{"compound": "Σ11 CSL boundary in Cu with a (332) boundary plane", "method": "r2SCAN meta-GGA", "grain boundary excess energy [J m⁻²]": 0.789, "GB excess volume [Å]": 0.243, "RA [fΩ m²]": 0.184}